Simulation summary

| formula | symmetry | method | remark | ⟨vF⟩ [10⁵ m/s] |
|---|---|---|---|---|
| WNbMoAl | P4mm | r2SCAN | doubtful | 3.043 |